Computed values

[OFR2] AuCu [Pmma]: near-Fermi-level density of states (DOS, window half-width ≈ 0.2 eV) = 0.282 states/eV per atom, average vF = 10.34 10⁵ m/s
[HSE] Zr2Ag3 [P4/nmm], +2% biaxial strain in the (100) plane, other dimensions held: near-Fermi-level density of states (DOS, window half-width ≈ 0.2 eV) = 0.508 states/eV per atom, strain-induced change in total energy = 10.99 meV/atom, mean in-plane normal stress in the tension-positive convention = 4.320 GPa
[DFT-LDA] TaNb2C2 [Immm]: near-Fermi-level density of states (DOS, window half-width ≈ 0.2 eV) = 0.358 states/eV per atom
[GGA-PBEsol] Hf4Mo [I4/m]: near-Fermi-level density of states (DOS, window half-width ≈ 0.2 eV) = 1.199 states/eV per atom, GH = 50.94 GPa, modulus of elasticity (Hill average) = 133.7 GPa, second-order elastic constant C11 = 167.2 GPa, second-order elastic constant C12 = 93.08 GPa, second-order elastic constant C13 = 81.50 GPa
[rVV10] ZrNi2B2 [I4/mmm]: near-Fermi-level density of states (DOS, window half-width ≈ 0.2 eV) = 0.580 states/eV per atom
[MS0] SnSi2Ge3 [P3m1], -0.5% biaxial strain in the (0001) plane: near-Fermi-level density of states (DOS, window half-width ≈ 0.2 eV) = 0.019 states/eV per atom, strain-induced change in total energy = 0.858 meV/atom, mean in-plane normal stress in the tension-positive convention = -1.003 GPa
[GGA-PBEsol] Ti2MoCu [Fm-3m]: near-Fermi-level density of states (DOS, window half-width ≈ 0.2 eV) = 0.786 states/eV per atom, average vF = 3.661 10⁵ m/s, GH = 66.49 GPa, modulus of elasticity (Hill average) = 176.3 GPa, second-order elastic constant C11 = 238.3 GPa, second-order elastic constant C12 = 134.1 GPa
[HSE12s] Mo4Rh [R-3m]: near-Fermi-level density of states (DOS, window half-width ≈ 0.2 eV) = 0.849 states/eV per atom
[HSE] Ni4LiSb [C2/m] (remark: doubtful: the k-mesh, or the interpolation on it, may be too coarse): near-Fermi-level density of states (DOS, window half-width ≈ 0.2 eV) = 0.488 states/eV per atom
[r2SCAN+SOC] LaRhAs [I4_1md], -2.25% biaxial strain in the (001) plane: near-Fermi-level density of states (DOS, window half-width ≈ 0.2 eV) = 0.481 states/eV per atom, strain-induced change in total energy = 7.730 meV/atom, mean in-plane normal stress in the tension-positive convention = -2.466 GPa
[r²SCAN] Au2AgZn [P4/mmm], at 12 GPa: near-Fermi-level density of states (DOS, window half-width ≈ 0.2 eV) = 0.246 states/eV per atom, average vF = 12.67 10⁵ m/s
[HISS] NiSi2 [Fm-3m], +6.75% shear strain between [110] and [001]: near-Fermi-level density of states (DOS, window half-width ≈ 0.2 eV) = 0.229 states/eV per atom, average vF = 7.404 10⁵ m/s, strain-induced change in total energy = 15.95 meV/atom, shearing stress = 6.788 GPa
[SCAN+rVV10] Ba2TiTaO6 [P4/mmm], on the lattice of Ba2AlTaO6: near-Fermi-level density of states (DOS, window half-width ≈ 0.2 eV) = 0.204 states/eV per atom
[rev-vdW-DF2] MgLaY [Cmcm]: near-Fermi-level density of states (DOS, window half-width ≈ 0.2 eV) = 1.133 states/eV per atom
[GGA-PBEsol] MgRh2PtB [P4/mmm]: near-Fermi-level density of states (DOS, window half-width ≈ 0.2 eV) = 0.712 states/eV per atom, GH = 93.24 GPa, modulus of elasticity (Hill average) = 242.0 GPa, second-order elastic constant C11 = 390.3 GPa, second-order elastic constant C12 = 101.5 GPa, second-order elastic constant C13 = 95.47 GPa
[HSE] rutile MoO2: near-Fermi-level density of states (DOS, window half-width ≈ 0.2 eV) = 0.074 states/eV per atom, spin polarization ratio near the Fermi energy = 100 %, largest local spin magnetic moment μ_spin = 1.353 μB
[r²SCAN] BaNiSnGe2 [I4mm]: near-Fermi-level density of states (DOS, window half-width ≈ 0.2 eV) = 0.396 states/eV per atom, ħω_p (directional average) = 4.777 eV, unscreened plasma energy in the basal plane = 5.169 eV, c-axis Drude plasma frequency = 3.875 eV, product of resistivity and electron mean free path, averaged over directions = 16.03 10⁻¹⁶ Ω m², basal-plane ρλ = 13.94 10⁻¹⁶ Ω m²
[MS2] WMo2 [P4/mmm], on the lattice of TaMo2: near-Fermi-level density of states (DOS, window half-width ≈ 0.2 eV) = 0.514 states/eV per atom
[HSE] ScAlRh2 [Fm-3m], on the lattice of ScZrRh2: near-Fermi-level density of states (DOS, window half-width ≈ 0.2 eV) = 0.137 states/eV per atom
[r2SCAN+D3(BJ)] W2N3 [P63/mmc]: near-Fermi-level density of states (DOS, window half-width ≈ 0.2 eV) = 0.356 states/eV per atom
[r²SCAN] TiGaB [P-6m2], -1% biaxial strain in the (0001) plane: near-Fermi-level density of states (DOS, window half-width ≈ 0.2 eV) = 0.145 states/eV per atom, strain-induced change in total energy = 3.581 meV/atom, mean in-plane normal stress in the tension-positive convention = -4.808 GPa
[DFT-LDA] Rh3CuIn4 [P4/mmm]: near-Fermi-level density of states (DOS, window half-width ≈ 0.2 eV) = 0.416 states/eV per atom
[r²SCAN] RuCuIn [P4/nmm]: near-Fermi-level density of states (DOS, window half-width ≈ 0.2 eV) = 0.596 states/eV per atom
[GGA-PBEsol] Hf3TiRh2 [P4mm]: near-Fermi-level density of states (DOS, window half-width ≈ 0.2 eV) = 0.705 states/eV per atom
[r²SCAN] Ba2Au3Pb [Pmm2], on the lattice of Ba2Au3Ge: near-Fermi-level density of states (DOS, window half-width ≈ 0.2 eV) = 0.577 states/eV per atom
[WC] MnP-type WP [Pnma], +4.5% biaxial strain in the (001) plane, other dimensions held: near-Fermi-level density of states (DOS, window half-width ≈ 0.2 eV) = 0.527 states/eV per atom
[MS-B86bl] HfNi2Si2 [I4/mmm], +2% uniaxial strain along [001], other dimensions held: near-Fermi-level density of states (DOS, window half-width ≈ 0.2 eV) = 0.548 states/eV per atom, strain-induced change in total energy = 4.596 meV/atom, σ (uniaxial, tension positive) = 5.349 GPa
[r2SCAN+D3(BJ)] SrCu2Sn2 [C2/m], +2% uniaxial strain along [001]: near-Fermi-level density of states (DOS, window half-width ≈ 0.2 eV) = 0.359 states/eV per atom, strain-induced change in total energy = 2.766 meV/atom, σ (uniaxial, tension positive) = 2.223 GPa
[optB88-vdW] HfCuGe [P-6m2]: near-Fermi-level density of states (DOS, window half-width ≈ 0.2 eV) = 0.463 states/eV per atom
[DFT-LDA] Ga4AlN4As [I-4m2], at 10 GPa: near-Fermi-level density of states (DOS, window half-width ≈ 0.2 eV) = 0.081 states/eV per atom
[WC] TaPt2 [Immm]: near-Fermi-level density of states (DOS, window half-width ≈ 0.2 eV) = 0.517 states/eV per atom, average vF = 6.134 10⁵ m/s
[AM05] Ca2O2Cl3 [C2/m]: near-Fermi-level density of states (DOS, window half-width ≈ 0.2 eV) = 0.646 states/eV per atom